crystal  case  method  remark  result
S_Cu at the Al-terminated θ-CuAl2(001)/Ta-terminated WC-type TaN(0001) coincidence interface  areal solute density 1/1.08 nm⁻², commensurate 3:15 surface cells, θ = 15°, ε(TaN) = 0.1%, -3.7%  DFT (PBEsol)  not checked against measurements; an idealized interface, with no sites tried inside the TaN; the solute relaxes over 1 Å off that site  segregation energy from its most stable form, off the lattice sites beside an empty Cu site, in bulk CuAl2 (negative if bound) (most stable site) -1.52 eV
S substituting for Cu at the coincidence interface of Al-terminated θ-CuAl2(001) with O-terminated α-quartz SiO2(0001)  solute occupying an Cu site 1.6 Å from the interface plane, one per 1.08 nm², surface cells matched 3:5, rotated by 15°, SiO2 strained 3.5% and -0.4%  r2SCAN meta-GGA  not checked against measurements; an idealized interface, with no sites tried inside the SiO2; the partner has distorted; the solute relaxes over 1 Å off that site  segregation energy from its most stable form, off the lattice sites beside an empty Cu site, in bulk CuAl2 (negative if bound) -1.29 eV